First-principles data

Crystal	Case	Method	Remark	Result
N vacancy with added OH near the interface of Al2O3 on GaN(0001)	interface 1 (Al$_2$O$_3$ on Ga-polar GaN(0001)), 1.5 Å into the GaN	HISS	one site in one model; the defect moves or rebonds away from this site; includes a wider rearrangement of the stack; the passivant doesn't stay bonded at the defect; not checked against measurements	passivation reaction energy (negative if exothermic) exchanging atoms with O$_2$ molecules and H$_2$ molecules at a Fermi level at mid-gap of GaN -3.28 eV; passivation energy ΔE$_{pass}$ with H$_2$O as precursor and 1/2 H$_2$ as by-product (negative = exothermic), E$_F$ at midgap of GaN -0.52 eV
a Si dangling bond (backed by two Si and one Ge) with added OH near the interface of SiO2 on Si0.5Ge0.5(001) strained to Si	0.8 Å into the Si0.5Ge0.5 from interface 2	r2SCAN meta-GGA	one site in one model; the site was built around H, so may be tight; a lower structure may be missing; its depth differs with its charge; not checked against measurements	passivation reaction energy (negative if exothermic) exchanging atoms with O$_2$ molecules and H$_2$ molecules at a Fermi level at mid-gap of Si$_{0.5}$Ge$_{0.5}$ -4.10 eV; passivation energy ΔE$_{pass}$ with H$_2$O as precursor and 1/2 H$_2$ as by-product (negative = exothermic), E$_F$ at midgap of Si$_{0.5}$Ge$_{0.5}$ -1.61 eV